First-principles data

crystal & space group & system & theory & remark & result \\
\hline
Ge(SiH$_3$)(OH)$_2$-SiH$_3$ + HO$_2$⁻ reaction in aqueous solution (Ge–Si bond oxidation, SiGe cluster model) & - & 1 further explicit water, etchant at 1 mol/L, multistep oxidation & PBE0-D3(BJ)/SMD//B3LYP-D4 & this method missed its lab check; no saddle was found, so a constrained structure stands in for it; with so few waters the separated reactants lie too high, so the etchant seems too reactive & Gibbs free energy of TS2 (Ge–Si bond cleavage) relative to the separated reactants at 25 °C 6.3 kJ/mol \\
amorphous SiO$_2$ with 4.1 OH per 100 Å² of surface & - & reaction O-[C6H15Si]* + HfCl4 → O-HfCl3* + [C6H15Si]Cl at a full inhibitor layer of butyl(dimethylamino)dimethylsilane (bound by SiMe2(nBu)(NMe2) + H* → SiC6H15* + C2H7N; 2.1 per nm²), less one molecule per cell,, 1.45 nm² supercell, gas pressure 10 Pa & transition-state theory on optB88-vdW//r2SCAN+rVV10 & not checked against measurements; one patch of a glass that a learned potential made; the slab has a lower form; with estimated vibrations & log10 of the first-order rate constant for reaction of the adsorbed species, in s⁻¹, at 250 °C -2.1 \\
the Σ39 (752)[-111] symmetric tilt grain boundary in CsCl-type RuAl & - & - & r2SCAN + Landauer transport & this method missed its lab check on pure metals' clean boundaries & resistance-area product 0.989 fΩ m²; mean electron reflectivity 57.5 %; conductance per area from the Landauer formula 0.5810 ×10¹⁵ S/m² \\
clean Cu(111) surface & - & reaction AlMe3 → C3H8Al* + H* (by C-H scission; AlMe3 = trimethylaluminium) at a full inhibitor layer of acetic acid (bound by AcOH → C2H3O2* + ½ H2; 6.7 per nm²), less one molecule per cell,, simulation cell cross-section 1.48 nm² & r2SCAN+rVV10 & the inhibitors move aside, over an unknown barrier & Bader partial charge on the reacting Cu atom in the transition-state structure 0.17 e; Bader partial charge on the reacting C atom in the transition-state structure -0.86 e; Bader partial charge on the reacting H atom in the transition-state structure -0.11 e \\
clean W(110) surface & - & reaction SiMe2(NMe2)2 → C6H17N2Si* + H* (by C-H scission; SiMe2(NMe2)2 = bis(dimethylamino)dimethylsilane), simulation cell cross-section 1.13 nm² & r2SCAN+rVV10 & - & Bader partial charge on the reacting W atom in the transition-state structure 0.18 e; Bader partial charge on the reacting C atom in the transition-state structure -1.03 e; Bader partial charge on the reacting H atom in the transition-state structure -0.14 e \\
isolated neutral Zn–Br diatomic system & - & lowest potential curve found, separated-atom asymptote set to zero & scalar-relativistic ωB97M-V & not checked against measurements & potential energy of interaction with the atoms 1.2 Å apart 44.03 eV; potential energy of interaction with the atoms 1.3 Å apart 27.95 eV; potential energy of interaction with the atoms 1.4 Å apart 17.40 eV; potential energy of interaction with the atoms 1.5 Å apart 10.42 eV; potential energy of interaction with the atoms 1.6 Å apart 5.809 eV; potential energy of interaction with the atoms 1.8 Å apart 0.845 eV \\
amorphous In-Zn-O with In:Zn = 2:1 & - & O atom (neighbours In at 2.08 Å (which has 6 O), In at 2.10 Å (5 O), In at 2.14 Å (5 O); 2.88 Å from the defect) at an O vacancy (charge 0; the missing O was bonded to 3 In; nearest metals In at 1.6 Å, In at 2.0 Å, In at 2.3 Å, In at 3.6 Å and In at 3.6 Å) & HSE06 ΔSCF on r2SCAN geometries & not checked against measurements; a learned potential made the glass; it may ionize in a larger cell & E$_B$(O 1s) − ⟨E$_B$(O 1s, defect-free film)⟩ -0.20 eV \\
perovskite modification of PrScO$_3$ & - & Pnma structure fully optimized at 0 GPa, pseudocubic axes chosen so that a ≤ b ≤ c & LDA & this method missed its lab check & unit-cell dimension a 3.962 Å; b-axis lattice constant 3.985 Å; cell length c 3.985 Å; V per formula unit 62.86 Å³ \\
gaseous ReCp(CO)2(N2) & - & - & PBE0-D3(BJ) & - & μ 4.43 D; HOMO level -6.40 eV; calculated H-L gap 5.58 eV; E$_{ZPE}$ 291.7 kJ/mol; standard entropy S° at 298 K 442 J/(mol K); harmonic vibrational frequency of the most intense IR band 2031 1/cm \\
single Cr atom on freestanding 1H-WSe$_2$ monolayer with two adjacent Se column vacancies (four Se atoms missing) & - & - & RPBE on r2SCAN+rVV10 geometries & not checked against measurements; assumes that the spin changes freely; leaving the opening costs more & E$_b$ for penetration through the sheet, from the landing site 1.04 eV \\
Ta & Im$\bar{3}$m, No. 229 & substrate-free layer, 1.17 nm thick, parallel to the (110) plane, 5 ML, T = 300 K, I ∥ [001] & PBEsol + non-self-consistent spin-orbit coupling on rescaled r2SCAN geometries & not checked against measurements & width-normalised ballistic conductance for a chemical potential shift of -0.2 eV 27.1 G₀/nm; width-normalised ballistic conductance for a chemical potential shift of -0.1 eV 25.1 G₀/nm; width-normalised ballistic conductance for a chemical potential shift of +0.1 eV 23.1 G₀/nm; width-normalised ballistic conductance for a chemical potential shift of +0.2 eV 22.4 G₀/nm \\
clean Ru(0001) surface & - & reaction MoCl5 → MoCl5* (between the inhibitors) at a full inhibitor layer of ethanol (bound by EtOH → C2H5O* + ½ H2; 5.7 per nm²), simulation cell cross-section 1.57 nm² & r2SCAN+rVV10 & not checked against measurements; the adsorbed precursor is ionized, so this holds only at about one per cell; the inhibitors move aside, over an unknown barrier; the top may be a constrained point on the way into the layer & activation barrier relative to the adsorbed state 0.22 eV \\
hydrolytic Si–N scission by the acid H$_3$O⁺(aq) in a Si(NHSiH$_3$)(OH)$_2$-NHSiH$_3$ cluster representing silicon nitride & - & plus 3 explicit H2O, etchant conc. 1 M, proceeding associatively & r2SCAN-D4/SMD//B3LYP-D4 & this method missed its lab check & ΔG$_{RC}$ relative to isolated reactants (T = 25 °C) 18.5 kJ/mol; first transition-state free energy referenced to the reactants at infinite separation (silicon–oxygen bond formation, 25 °C) 43.9 kJ/mol; Gibbs free energy of the first intermediate (adduct) relative to the separated reactants at 25 °C 29.2 kJ/mol; free energy of intermediate 2 (an adduct) with respect to the isolated reactants at 25 °C 37.4 kJ/mol; Int3 adduct free energy vs. free reactants (25 °C) -5.8 kJ/mol; ΔG(separated reactants → product complex) at 25 °C -31.0 kJ/mol \\
dangling bond on an O atom bonded to two Hf, near the interface between amorphous HfO$_2$ and 1L WSe$_2$ & - & 1.5 Å into the amorphous HfO2 from interface 1, total charge 0, reaction: O-H + H′2 → O-H′ + HH′ & HISS & one path at one site in one model; not checked against measurements & E$_{TS}$ − E$_{IS}$ 2.07 eV; reverse energy barrier 1.99 eV; ΔE$_{rxn}$ 0.08 eV \\
Si-O bond hydrolysis (Ti silicate cluster: Si(OH)$_3$-OTi(OH)$_3$, acid: H$_3$O⁺, solvent: water) & - & plus 3 explicit H2O, etchant conc. 1 M, proceeding associatively & ωB97M-V/SMD//B3LYP-D4 & this method missed its lab check; includes the metal's uptake of water; the metal may hold too few waters; forms with a further bridge, which can be much lower, were left out & E$_{el}$(reactant complex) − E$_{el}$(separated reactants) -59.7 kJ/mol; E$_{el}$(TS1, Si-O formation) − E$_{el}$(separated reactants) -19.5 kJ/mol; electronic energy of adduct IM1 with respect to the separated reactants -40.4 kJ/mol; electronic energy ΔE of the second TS (transfer of H) measured from the separated reactants -18.1 kJ/mol; ΔE$_{el}$(separated reactants → adduct IM2) -32.8 kJ/mol; electronic energy of TS3 (Si-O bond cleavage) relative to the separated reactants -26.9 kJ/mol \\
aqueous cleavage of the Hf-O bond of Hf(OH)3-OTi(OH)3 (a cluster model of doped or mixed HfO2) by F⁻ & - & alternative path (not the lowest found) with the incoming ligand adding to the metal first, 3 extra explicit waters, 1 M etchant & ωB97M-V/SMD//B3LYP-D4 & this method missed its lab check; the metal has fewer neighbors than in many solids, so may react far more easily than its film; the metal may hold too few waters; ωB97M-V's barriers on metals are below measured ones; forms with a further bridge, which can be much lower, were left out & overall free-energy barrier ΔG‡ (25 °C, largest climb from the reactants or any earlier minimum) 66.7 kJ/mol \\
monoclinic HfO2 & P21/c & vacancy of O next to a vacancy of O, charge 0, on the O site with 4 Hf at 2.14 to 2.25 Å & r2SCAN & the vacancy's electrons may be shared out unevenly & O Bader charge (mean of 2 atoms, 3.6 Å from defect centre) -1.30 e; O Bader charge (mean of 2 atoms, 3.8 Å from defect centre) -1.37 e \\
Cl_O in low-density a-InGaZnO$_4$ (4.75 g/cm³) & - & O site originally coordinated by Ga (1.81 Å) and two In (2.05 and 2.21 Å) & DD-PBE0 & a learned potential made the glass; not checked against measurements; one site in one model; may include the glass's own relaxation; the ion has left its site, so it's more like an interstitial near a neutral vacancy & transition level ε(1+/1-) measured down from the CBM 0.81 eV \\
initially bare wurtzite ZnO(10$\bar{1}$0) slab with 6.0 adsorbed HBr per nm² & - & removal of one surface atom as H2O(g), 1.34 nm^2 surface supercell & HSE06//r2SCAN+rVV10 & not checked against measurements; a rebuilt layer, which a real surface needn't reach; an upper bound & ΔE$_{rem}$ (minimum over sites found, any ligands supplied by the surface) 0.96 eV \\
InSb & F$\bar{4}$3m, No. 216 & under uniaxial tension along [100], all other stress components relaxed & r2SCAN & - & transverse strain along [010] at 1% tensile strain -0.3 %; transverse strain along [010] at 2.5% tensile strain -0.8 %; transverse strain along [010] at 5% tensile strain -1.6 %; transverse strain along [010] at 7.5% tensile strain -2.3 %; transverse strain along [010] at 10% tensile strain -3.0 %; transverse strain along [010] at 12.5% tensile strain -3.5 % \\
the reaction CHOH* → CH* + OH* on Ir(111) precovered with 7.8 CH per nm² & - & 1.03 nm² cell & rev-vdW-DF2 & this method missed its lab check on clean surfaces' barriers & barrier height from the adsorbed reactant to the transition state 0.73 eV; E$_a$,rev (from separately adsorbed products) 0.73 eV; difference in gas-referenced transition-state energy between the covered and clean surfaces (covered − clean) 0.48 eV \\
bilayer of a-HfO$_2$ on top of a-Al$_2$O$_3$ & - & Al atom (bonded to 5 O at 1.82 to 1.97 Å; 1.6 Å from the defect's centre; 0.1 Å into the amorphous HfO2 from the interface) at an O vacancy (charge +1; spin moment 1 μB; 1.7 Å into the amorphous HfO2 from the interface) in a stack & r2SCAN ΔSCF on HSE06 geometries & atoms' shifts narrowly missed their lab check; one small model of the interface; the mean of any spin-split line; includes a wider rearrangement of the stack; the carrier is trapped on other atoms nearby; the frozen core made Al's shifts 12% off in test molecules; the band offset between the layers probably has the wrong sign & core-level shift (CLS) of Al 2p from its mean binding energy inside the pristine (defect-free) amorphous Al$_2$O$_3$ 0.45 eV \\
Mo & Im-3m & step along [001] on the (110) surface, unreconstructed, one layer high, from the vicinal (210) surface with terraces 6.6 Å wide & PBEsol & the same calculation in r2SCAN+rVV10 missed its lab check & step energy per repeat unit along the edge 690 meV; formation energy per unit length of step edge 220.5 meV/Å \\
PtYGe & Pnma, No. 62 & r²SCAN geometry, b < a < c setting & HSE06 + Boltzmann transport with a constant mean free path & not checked against measurements & transverse orbital magnetoresistance ratio averaged over three axes for field times mean free path of 100 T nm 2.3 %; transverse orbital magnetoresistance ratio averaged over three axes for field times mean free path of 1000 T nm 48 %; longitudinal orbital magnetoresistance Δρ/ρ at Bℓ = 100 T nm, averaged over three axes 1.4 %; longitudinal orbital magnetoresistance Δρ/ρ at Bℓ = 1000 T nm, averaged over three axes 25 % \\